First-principles data

zinc-blende SiGe (F-43m)
functional: HSE06
calculated smallest direct gap: 2.665 eV